{"formula": "Sn4S7Se", "sg": "P3m1", "case": "As substituting for S (site 3 of 7), 1 in 21", "xc": "r²SCAN+D3(BJ)", "unit cell dimension a [Å]": 3.705, "c-axis lattice parameter [Å]": 23.58, "average bond length at the dopant site (3 nearest neighbors) [Å]": 2.659, "relative variation of the volume per atom [%]": -0.096}
{"formula": "MoS₂", "case": "2D sheet", "xc": "GGA-PBEsol", "unit cell dimension a [Å]": 3.140, "out-of-plane distance between the outermost atoms [Å]": 3.120}
{"formula": "Cs₂Mn₃S₄", "sg": "Ibam", "case": "substitutional Fe impurity at the Mn site (site 1 of 2), x_Fe = 16.7%", "xc": "GGA-PBEsol", "remark": "not the ground state", "unit cell dimension a [Å]": 5.887, "b [Å]": 11.13, "c-axis lattice parameter [Å]": 13.86, "average bond length at the dopant site (4 nearest neighbors) [Å]": 2.307, "relative variation of the volume per atom [%]": -3.974}
{"formula": "InN₃Sc₂", "sg": "Immm", "xc": "GGA-PBEsol", "unit cell dimension a [Å]": 3.220, "b [Å]": 4.539, "c-axis lattice parameter [Å]": 9.579}